First-principles data

With r2SCAN, we obtain for BaRh₂O₆ (No. 162) a lowest optical phonon frequency at Γ (imaginary shown as negative) of 88.29 cm-1.
With PBEsol, we obtain for YAg2Ga2 (I4/mmm) a cell volume per atom of 19 Å3/atom.
Calculations on TiPtCu2 (P4/mmm) (on the lattice of HfPtCu2) with HSE06 yield a net magnetic moment μ of 0.4 μ_B/atom.
Calculations on Hf₂AlSi₂ (No. 71) (-0.8% (010) biaxial strain) with PBEsol yield a lowest optical phonon frequency at Γ (imaginary shown as negative) of 91.57 cm-1.
With rSCAN, we obtain for AlLaSn (No. 129) a density of states within about 0.2 eV of the Fermi energy of 0.626 states/eV per atom.
Calculations on CaZn2Al (R-3m) (on the lattice of CaCu2Al) with HSE06 yield a density of states within about 0.2 eV of the Fermi energy of 0.345 states/eV per atom and a mean Fermi speed of 8.285 10⁵ m/s.
Calculations on LaScTa2O8 (C2) with LDA (remark: doubtful: it includes the strain energy of another functional's geometry) yield an E_f of -3.5 eV/atom.
Calculations on GaSbO₄ (No. 14) with mTASK yield a theoretical min. direct gap of 2.785 eV.